Q: What does PBE0-D3(BJ) give for gaseous MoO2Br2?
A: The Mo-L bond length (L bound through O) is 1.660 angstrom, the Mo-L bond length (L bound through Br) is 2.392 angstrom, the IAO atomic charge at the Mo centre is 1.49 e and the q(Mo) of the central atom from Bader analysis is 2.37 e.

Q: What does ωB97X-D3(BJ) give for the reactant complex of the gas-phase reaction MoH2Cp2 + HOSiH2OSiH2OH → MoH(OSiH2OSiH2OH)Cp2 + H2 (singlet; path: proton relay through the neighboring OH; second reactant: a molecular model of a pair of neighbouring silanols; surface modeled: silica)?
A: The r(Mo–O) for the bond made in the reaction is 3.66 angstrom, the Mayer bond order of the new Mo–O bond made by the reaction is 0.00, the interatomic distance for the H-H bond made in the reaction is 1.91 angstrom, the H–H Mayer bond order (bond formed in the reaction) is 0.04, the r(H–O) for the bond made in the reaction is 4.14 angstrom and the Mayer bond order of the new H–O bond made by the reaction is 0.00.

Task: estimate the ωB97X-D3(BJ) result for gaseous MoO2MeCl (name: chloro(methyl)dioxomolybdenum).
Answer: centre-to-ligand Mo–O distance 1.664 angstrom, molybdenum–carbon distance 2.091 angstrom, molybdenum–chlorine distance 2.254 angstrom, C–Mo–Cl interatomic angle 109 degrees, C–Mo–O interatomic angle 106 degrees and Cl–Mo–O interatomic angle 113 degrees

Task: estimate the ωB97X-D3(BJ) result for the gas-phase reaction MoH2Cp2 + SiH3OH → MoH(OSiH3)Cp2 + H2 (second reactant: a molecular model of a lone silanol, in its smallest model; surface modeled: silica).
Answer: new Mo–O bond length in the first product 2.07 angstrom, Mayer bond index for the Mo-O bond formed in the first product 0.66, charge on Mo in the first product from Hirshfeld population analysis 0.51 e, second-product H–H separation for the newly formed bond 0.76 angstrom and H–H Mayer bond order (newly formed bond, second product) 1.00

Q: What does ωB97X-V give for the pre-reaction adduct of MoOF₄ and Si(O)(OSiH₃)₂ on the gas-phase pathway to MoO(OSiF(OSiH₃)₂)F₃ (singlet; second reactant: a molecular model of a silanone, which is an Si=O; surface modeled: silica)?
A: The d(Mo–O) of the additional bond between the reactants is 2.22 angstrom, the Mayer bond order of the additional Mo–O bond between the two reactants is 0.36 and the Hirshfeld charge of the first reactant fragment is 0.24 e.

Task: estimate the ωB97X-D3(BJ) result for gaseous MoOF3⁻ (triplet, anion of: trifluorooxomolybdenum).
Answer: molybdenum–oxygen distance 1.689 angstrom, centre-to-ligand Mo–F distance 1.959 angstrom, smallest F–Mo–F bond angle 89 degrees, largest F–Mo–F bond angle 127 degrees, minimum F-Mo-O angle 112 degrees and widest F–Mo–O angle 125 degrees

Task: estimate the ωB97X-D3(BJ) result for the gas-phase reaction MoOCl4 + B(OH)(OSiH3)2 → MoO(OB(OSiH3)2)Cl3 + HCl (second reactant: a molecular model of boron's hydroxyl; surface modeled: silica).
Answer: new Mo–O bond length in the first product 1.88 angstrom, Mayer bond index for the Mo-O bond formed in the first product 0.95, charge on Mo in the first product from Hirshfeld population analysis 0.89 e, length of the newly formed H–Cl bond in the second product 1.28 angstrom and Mayer's bond order for the new hydrogen-chlorine bond in the second-listed product 0.99

Task: estimate the ωB97X-D3(BJ) result for gaseous Mo(dmae) (name: (2-dimethylaminoethoxo)molybdenum).
Answer: molybdenum–oxygen distance 1.942 angstrom, molybdenum–nitrogen distance 2.493 angstrom and N–Mo–O interatomic angle 77 degrees

Q: What does PBE0-D3(BJ) give for gaseous MoOI4?
A: The Mo-L bond length (L bound through O) is 1.632 angstrom, the r_min(Mo–I), centre to ligand is 2.630 angstrom, the d_max(Mo-I), center to ligand is 2.753 angstrom, the IAO atomic charge at the Mo centre is 0.99 e and the q(Mo) of the central atom from Bader analysis is 1.74 e.

Q: What does ωB97X-D3(BJ) give for the product complex of the gas-phase oxygen transfer MoO2Br2 + CO → MoOBr2 + CO2 (spin-zero state) (remark: spin-contaminated)?
A: The interatomic distance R(Mo-O) for the bond cleaved during the reaction is 2.40 angstrom, the MBO of the Mo–O bond that breaks in the reaction is 0.14, the r(C–O) for the bond made in the reaction is 1.18 angstrom and the Mayer bond order of the new C–O bond made by the reaction is 1.78.

Task: estimate the ωB97X-D3(BJ) result for gaseous MoO2H2⁻ (doublet, anion of: dihydridodioxomolybdenum).
Answer: centre-to-ligand Mo–O distance 1.717 angstrom, centre-to-ligand Mo–H distance 1.742 angstrom, θ(H–Mo–H) 91 degrees, H–Mo–O interatomic angle 110 degrees and θ(O–Mo–O) 122 degrees

Task: estimate the ωB97X-D3(BJ) result for the transition state of the gas-phase oxygen transfer MoOF4 + CO → MoF4 + CO2 (on the S = 1 surface).
Answer: d(Mo–O) of the breaking bond 1.86 angstrom, Mo-O Mayer bond order (breaking bond) 1.04, distance between the C and O atoms of the bond being made 1.95 angstrom and MBO(C···O) for the bond being formed 0.28